LiAg3I4 in I-42m, neutral Li-on-Ag antisite (site 1 of 2), 32-atom cell; r²SCAN; mean outward relaxation of the nearest neighbours around the defect -0.067 angstrom; max. displacement of host atoms 0.068 angstrom
Ba6GaSb2 in P31m, neutral Sb vacancy, 27-atom cell; r²SCAN; mean outward relaxation of the nearest neighbours around the defect 0.051 angstrom; max. displacement of host atoms 0.231 angstrom
Mo2Zn9Al3 in P-3m1, neutral Zn vacancy (next to 2 Mo and 8 Zn), 42-atom cell; r²SCAN; mean outward relaxation of the nearest neighbours around the defect -0.064 angstrom; max. displacement of host atoms 0.144 angstrom
Co3Ni in P63/mmc, No. 194, neutral Co vacancy, 24-atom cell; r²SCAN; mean outward relaxation of the nearest neighbours around the defect -0.019 angstrom; max. displacement of host atoms 0.052 angstrom
TaW4MoN6 in P-6m2, No. 187, neutral N vacancy (next to 3 Mo and 3 W), 48-atom cell; r²SCAN; mean outward relaxation of the nearest neighbours around the defect -0.040 angstrom; max. displacement of host atoms 0.138 angstrom
SrIn4Ga3 in P4/mmm, No. 123, neutral Sr vacancy, 32-atom cell; r²SCAN; mean outward relaxation of the nearest neighbours around the defect -0.045 angstrom; max. displacement of host atoms 0.149 angstrom
ScRu6P4 in P-6m2, neutral P vacancy (6-fold site), 33-atom cell; r²SCAN; mean outward relaxation of the nearest neighbours around the defect -0.030 angstrom; max. displacement of host atoms 0.098 angstrom
Ba2La2Co4O11 in Pmmm, neutral Co vacancy (6-fold site), 38-atom cell; GGA-PBEsol; mean outward relaxation of the nearest neighbours around the defect 0.138 angstrom; max. displacement of host atoms 0.187 angstrom
KNa2AcI6 in R3, neutral Na vacancy (site 2 of 2), 30-atom cell; r²SCAN; mean outward relaxation of the nearest neighbours around the defect -0.008 angstrom; max. displacement of host atoms 0.116 angstrom
Ta3Nb2W5 in P2/m, No. 10, neutral Nb-on-W antisite defect (next to 2 Nb, 2 Ta and 4 W), 40-atom cell; r²SCAN; mean outward relaxation of the nearest neighbours around the defect 0.023 angstrom; max. displacement of host atoms 0.030 angstrom
La2TiIr4Ge3 in P-4m2, No. 115, neutral Ge vacancy (4-fold site), 30-atom cell; r²SCAN; mean outward relaxation of the nearest neighbours around the defect -0.053 angstrom; max. displacement of host atoms 0.056 angstrom
Ta2V3Mo in R-3m, No. 166, neutral Ta-on-vanadium antisite defect, 24-atom cell; r²SCAN; mean outward relaxation of the nearest neighbours around the defect 0.050 angstrom; max. displacement of host atoms 0.053 angstrom
SrMg5Y4 in P4/mmm, No. 123, neutral Mg vacancy (site 2 of 3), 40-atom cell; r²SCAN; mean outward relaxation of the nearest neighbours around the defect -0.011 angstrom; max. displacement of host atoms 0.093 angstrom
Mg2Cd2ZnTe5 in I-4m2, neutral Zn vacancy, 50-atom cell; r²SCAN; mean outward relaxation of the nearest neighbours around the defect -0.008 angstrom; max. displacement of host atoms 0.089 angstrom
InAl5Sb6 in Pm, No. 6, neutral Sb vacancy (site 5 of 6), 24-atom cell; r²SCAN; mean outward relaxation of the nearest neighbours around the defect -0.174 angstrom; max. displacement of host atoms 0.680 angstrom
CsNiBr3 in P63/mmc, No. 194, neutral Ni vacancy, 30-atom cell; r²SCAN; mean outward relaxation of the nearest neighbours around the defect 0.176 angstrom; max. displacement of host atoms 0.238 angstrom
YGaSe2 in R-3m, No. 166, neutral Se-on-Ga antisite defect, 28-atom cell; r²SCAN; mean outward relaxation of the nearest neighbours around the defect 0.052 angstrom; max. displacement of host atoms 0.058 angstrom
Al6P2As3Sb in Pm, neutral Sb-on-P antisite (site 1 of 2), 72-atom cell; HSE; mean outward relaxation of the nearest neighbours around the defect 0.208 angstrom; max. displacement of host atoms 0.240 angstrom
CrNi7 in P4/mmm, neutral Ni vacancy (site 2 of 3), 32-atom cell; GGA-PBEsol; mean outward relaxation of the nearest neighbours around the defect -0.033 angstrom; max. displacement of host atoms 0.050 angstrom
Ba2Fe2OS2F2 in I4/mmm, No. 139, neutral S vacancy, 36-atom cell; r²SCAN; mean outward relaxation of the nearest neighbours around the defect 0.194 angstrom; max. displacement of host atoms 0.296 angstrom
Ni7Zn in Fm-3m, No. 225, neutral Ni vacancy (next to 10 Ni and 2 Zn), 32-atom cell; GGA-PBEsol; mean outward relaxation of the nearest neighbours around the defect -0.023 angstrom; max. displacement of host atoms 0.080 angstrom
SrAu11Cu in P-1, No. 2, neutral Au vacancy (next to 9 Au and 1 Cu), 26-atom cell; r²SCAN; mean outward relaxation of the nearest neighbours around the defect -0.068 angstrom; max. displacement of host atoms 0.564 angstrom
Be3HgZn2Te6 in P3m1, No. 156, neutral Be vacancy (site 2 of 3), 36-atom cell; r²SCAN; mean outward relaxation of the nearest neighbours around the defect -0.019 angstrom; max. displacement of host atoms 0.520 angstrom
Pd5Cu2Sb in Fmmm, No. 69, neutral Pd vacancy (site 1 of 3), 32-atom cell; r²SCAN; mean outward relaxation of the nearest neighbours around the defect -0.073 angstrom; max. displacement of host atoms 0.634 angstrom